Simulation summary

Q: What does BLYP give for HfCr2N in Cmmm?
A: The E_form is -0.53 eV/atom.

Q: What does HSE06 give for Tl2TeO4 in I4/mmm?
A: The calculated E_g (direct) is 2.740 eV and the hole conductivity effective mass (directional harmonic mean) is 0.762 mₑ.

Task: estimate the HSEsol result for PdIn in C2/m, No. 12.
Answer: calculated E_g 0.00 eV
In experiments on PdIn (B2, Pm-3m), the band gap is 0 eV (a metal, no gap).

Q: What does r²SCAN give for Fe2Pd2Ni3 in C2/m (+0.8% biaxial strain in the (001) plane)?
A: The electronic DOS in a window of about ±0.2 eV centered on the Fermi energy is 0.808 states/eV per atom, the spin polarisation near the Fermi level is -68.65 % and the highest spin moment of any atom is 3.138 Bohr magnetons.

Q: What does MACE-MPA-0 (machine-learned potential) give for Pb5Sn2Te7 in Immm (Immm order with 43% unlike pairs)?
A: The E_rel (reference: Immm ordering, 48% unlike pairs) is 0.303 meV per atom.

Task: estimate the PBEsol result for Lu3O4I in P4/mmm, No. 123.
Answer: C33 83.78 GPa, C44 3.87 GPa and ν_H 0.334

Q: What does PBEsol give for Ni2Mo2Si3Ge in P4mm, No. 99?
A: The electronic DOS in a window of about ±0.2 eV centered on the Fermi energy is 0.728 states/eV per atom.

Task: estimate the MACE-MPA-0 (machine-learned potential) result for Gd2C in R-3m (-3% uniaxial strain along [0001]).
Answer: E_strain 3.935 meV per atom and stress along the uniaxial loading direction (positive for tension) -1.908 GPa

Q: What does B3LYP give for AgTaO3 in Pm-3m (on the lattice of KTaO3)?
A: The calculated E_g is 3.67 eV.

Task: estimate the revTPSS result for MgSc2Co in P4/mmm, No. 123 (remark: doubtful: the cell isn't fully relaxed).
Answer: atomic volume 19.2 Å³/atom

Q: What does TM give for CaLaIrZn in Amm2, No. 38?
A: The electronic DOS in a window of about ±0.2 eV centered on the Fermi energy is 0.680 states/eV per atom and the mean Fermi speed is 3.511 10⁵ m/s.

Q: What does mTASK give for PtZrSe3Te in Pm, No. 6 (uniaxial strain ∥ [001]: -0.75%)?
A: The calculated E_g is 0.18 eV.

Task: estimate the PBEsol result for MoPt3 in R-3m, No. 166.
Answer: C13 175.6 GPa, C33 489.4 GPa, C44 80.48 GPa, ν_H 0.355, polycrystalline longitudinal elastic wave velocity v_l 4.649 km s⁻¹ and polycrystalline shear wave velocity 2.204 km s⁻¹

Task: estimate the LDA result for Hf2ZrS4Te2 in P3m1, No. 156.
Answer: electronic DOS in a window of about ±0.2 eV centered on the Fermi energy 0.250 states/eV per atom

Task: estimate the PBEsol result for Zr2RuGe2 in P4/mbm, No. 127.
Answer: E_form -0.82 eV/atom

Q: What does PBEsol give for M'-LuTaO4 in P2/c (-1% biaxial strain in the (100) plane)?
A: The calculated E_g is 3.94 eV.